{"compound": "Ni3SiC", "space_group": "Pm-3m", "method": "r²SCAN", "net magnetic moment μ [μB per atom]": 0.0}
{"compound": "AlOSCl5", "space_group": "P21/m", "method": "r2SCAN+D4", "lattice energy U_L [kJ mol⁻¹]": 64.5}
{"compound": "Li3Ge2Si4N9", "space_group": "P1", "method": "r²SCAN", "enthalpy of formation [eV atom⁻¹]": -1.0}
{"compound": "Li2PtS3", "space_group": "C2/m", "method": "r²SCAN", "enthalpy of formation [eV atom⁻¹]": -0.9}
{"compound": "NaNb(BO3)2", "space_group": "R-3", "method": "r²SCAN", "K [GPa]": 65, "shear modulus μ [GPa]": 43, "Young's modulus [GPa]": 105}
{"compound": "SrTa2O3(BO3)2", "space_group": "R32", "method": "HSE06", "calculated band-gap energy [eV]": 5.5}
{"compound": "Cs2Ti2As2O", "space_group": "C2/m", "method": "r²SCAN", "density [g/cm³]": 4.51, "energy relative to competing phases [meV per atom]": 51, "cohesive energy per atom [eV atom⁻¹]": 4.11, "DOS(E_F) [per eV per atom]": 0.53}
{"compound": "Rb5Te3", "space_group": "I4/m", "method": "HSE06", "calculated band-gap energy [eV]": 1.0}
{"compound": "Zr2VCr2Al", "space_group": "Cmcm", "method": "r²SCAN", "cell volume per atom [Å³/atom]": 17}
{"compound": "Sr2ScMoO6", "space_group": "I4/m", "method": "r²SCAN", "net magnetic moment μ [μB per atom]": 0.1}
{"compound": "BaInO2Cl", "space_group": "P4mm", "method": "r²SCAN", "cell volume per atom [Å³/atom]": 21}
{"compound": "Rb2Pb2Ge2O9", "space_group": "Cmcm", "method": "r²SCAN", "cell volume per atom [Å³/atom]": 16}
{"compound": "Ti3Rh2IrAs3", "space_group": "P3m1", "method": "r²SCAN", "density [g/cm³]": 8.38, "energy relative to competing phases [meV per atom]": 0, "cohesive energy per atom [eV atom⁻¹]": 5.52}
{"compound": "MnCrO2", "space_group": "C2/c", "system": "transition: Curie", "method": "PBE force theorem, mean field", "mean-field Curie temperature from the magnetic force theorem [K]": 797}
{"compound": "SrSmFeO4", "space_group": "Aem2", "method": "r2SCAN+U", "enthalpy of formation [eV atom⁻¹]": -2.9}
{"compound": "Po2S3", "space_group": "Pnma", "method": "r²SCAN", "density [g/cm³]": 6.14, "energy relative to competing phases [meV per atom]": 27, "cohesive energy per atom [eV atom⁻¹]": 2.63, "DOS(E_F) [per eV per atom]": 0.04}